DFT results

formula, system, functional, remark, van der Waals gap between the facing atomic planes of layers 1 and 2 from the bottom [Å], van der Waals gap between the facing atomic planes of layers 2 and 3 from the bottom [Å], van der Waals gap between the facing atomic planes of layers 3 and 4 from the bottom [Å], van der Waals gap between the facing atomic planes of layers 4 and 5 from the bottom [Å]
5-layer stack of BN in Ab Ba Cb Bc Cb stacking, "registry given bottom first, anions in caps", optB86b-vdW, not checked against measurements, 3.274, 3.247, 3.259, 3.270
5L-MoSe2 (AbA BcB CaC AbA BcB), "registry given bottom first, anions in caps", rev-vdW-DF2, not checked against measurements, 3.154, 3.155, 3.155, 3.154
5L MoS2 (AbA CaC AcA CbC BcB), "registry given bottom first, anions in caps", rev-vdW-DF2, not checked against measurements, 3.018, 3.041, 3.017, 3.041
"few-layer WSe2 (5 layers, AbA BcB AbA BaB AbA stacking order)", "registry given bottom first, anions in caps", optB86b-vdW, not checked against measurements, 3.197, 3.198, 3.189, 3.188